First-principles data

At the SCAN+rVV10 level, Ag2TiBr6 [R-3] (remark: doubtful) shows a direction-averaged hole mass mh (harmonic mean) of 1.867 m₀.

At the PET-MAD-S 1.6 (machine-learned potential) level, In₅AuSb₆ [C222, no. 21] shows a B0 of 47 GPa.

At the MS0 level, Au2Cu2SnBi [Cmcm] shows a density of states within about 0.4 eV of the Fermi energy of 0.342 states/eV per atom.

At the PBEsol+DMFT level, MoH₃F₃ [R3m, no. 160] (at a pressure of 12 GPa) shows a computed band-gap energy of 3.4 eV.

At the PET-OMat-S (machine-learned potential) level, CaMgNiGa₂ [P4/mmm, no. 123] shows an elastic constant C44 of 9.27 GPa and a ν_VRH of 0.305.

At the LAK level, Ni₄AuAl₃ [P4/mmm, no. 123] (remark: doubtful: it includes the strain energy of another functional's geometry) shows an E_form of -0.4 eV atom⁻¹.

According to DFT-PBEsol, Ti6CoZn [I4/mmm] has a min. optical phonon freq. at Γ (imag. as negative) of 102.5 cm-1.

According to DFT (r2SCAN), indium orthovanadate-V (biaxial ε∥ = -1%, (100) plane) has an electron band mass of 2.88 m₀.

According to DFT (r2SCAN), PbLa2Nb2O9 [I4/mmm] (on the lattice of BaLa2Nb2O9) has a direction-averaged hole mass mh (harmonic mean) of 1.095 m₀.

According to SevenNet-0 (machine-learned potential), ZnY₂SiN₄ [I-42m, no. 121] has a min. optical phonon freq. at Γ (imag. as negative) of 123.0 cm-1.

According to DFT (r2SCAN), MnRu₂As [P4/mmm, no. 123] (↑↑↓) has a computed band-gap energy of 0.0 eV.

According to SCAN, In₃Ag₂Co₂Sb₃ [P3m1, no. 156] has a density of states within about 0.2 eV of the Fermi energy of 0.501 states/eV per atom.

According to MACE-MPA-0 (machine-learned potential), BaCa₃Pd₆Cu₂ [R3m, no. 160] has a B0 of 72 GPa.

At the GW (G0W0 from r2SCAN) level, PdSiSe₃ [C2/m, no. 12] (+1% axial strain in the [100] direction) shows a computed lowest direct band-gap energy E_dir of 2.304 eV.

Experiment gives unstrained IrO2 (tetragonal, P42/mnm) a density of 11.7 g/cm³ (298 K). According to DFT (r2SCAN), IrO2 [Pa-3] (+3% biaxial strain in the (001) plane) has a ρ_calc of 12.24 g/cm³, a mean nearest-neighbour distance of 2.011 Å, a shortest bond length from Ir to its first coordination sphere of 2.011 Å, a longest Ir bond length in the first coordination shell of 2.042 Å and a strain component in the direction normal to (001) of -2.684 %.

At the PBEsol+DMFT level, IrCo₂Ni [I4/mmm, no. 139] shows a largest screened d-shell local moment in the paramagnetic phase of 0.418 μB, a largest instantaneous d-shell magnetic moment of 1.560 μB and a quasiparticle mass renormalization of 1.601.

According to HSE06+D3, indium(II) selenide (InSe) [C2/m, no. 12] (-2% axial strain in the [100] direction) has a longest Se bond length in the first coordination shell of 2.671 Å and an average lateral strain of 2.063 %.

According to EAM (force field), PdAu4Ag3 [I4/mmm] (+2.4% biaxial strain in the (001) plane) has a volume per atom of 17 Å^3/atom.

At the r2SCAN+rVV10 level, BaFe₂Se₄ [I4/m, no. 87] (biaxial ε∥ = +1.5%, (001) plane) (remark: not the ground state) shows a magnetization M of 0.9 μB/atom.

At the RS-DDH level, Cs2PbF6 [Fm-3m] shows a computed band-gap energy of 8.5 eV.

At the DFT (r2SCAN) level, InGa₆As₃Sb₄ [R3m, no. 160] (in the InGa₆P₃Sb₄ lattice) shows a computed band-gap energy of 0.0 eV.

At the mBEEF level, Ti3VS6 [R-3] (remark: doubtful: it includes the strain energy of another functional's geometry) shows an E_form of -1.4 eV atom⁻¹.

According to B1WC, Cs3NaTe4 [Immm] (+1.6% uniaxial strain along [001], other dimensions held) has a computed lowest direct band-gap energy E_dir of 1.675 eV.

At the PET-OMat-S (machine-learned potential) level, ZrVNi₂Si₄ [P4mm, no. 99] shows a B0 of 145 GPa.

According to SevenNet-l3i5 (machine-learned potential), Mo3Fe2 [P4/mmm] has a volume per atom of 14 Å^3/atom.

According to DFT-PBE, KBa₂Fe₆As₆ [C2/m, no. 12] has a lattice parameter a of 16.76 Å, a lattice parameter b of 5.583 Å, a c lattice constant of 7.088 Å and a lattice parameter β (conventional cell) of 113.2 degrees.

At the PET-MAD-S 1.6 (machine-learned potential) level, Ti₂Mo₂CN [Imm2, no. 44] (biaxial ε∥ = -3%, (100) plane) shows a volume per atom of 12 Å^3/atom.

According to r2SCAN+SOC, SnPo [F-43m, no. 216] has a volume per atom of 49 Å^3/atom.

At the hybrid DFT (HSE06) level, HgGaSbS [R3m, no. 160] shows a volume per atom of 28 Å^3/atom.

At the r2SCAN0 level, SiGeC₂ [P3m1, no. 156] (at a pressure of 8 GPa) shows a computed lowest direct band-gap energy E_dir of 5.326 eV.

At the PET-OMat-S (machine-learned potential) level, SrFeRhAs2 [F222] (F222 order) shows a Hill shear modulus of 32.51 GPa, a modulus of elasticity (Hill average) of 84.37 GPa, a highest zone-center phonon frequency of the computed cell of 298.9 cm-1, an energy relative to the ordered I-4m2 structure of -24.04 meV atom⁻¹, a ν_VRH of 0.298 and a longitudinal sound velocity vl (polycrystalline) of 4.080 km s⁻¹.

At the DFT (r2SCAN) level, La2Pt2CuAuZn4 [P-4m2] (+1.5% uniaxial strain along [110]) shows a volume per atom of 19 Å^3/atom.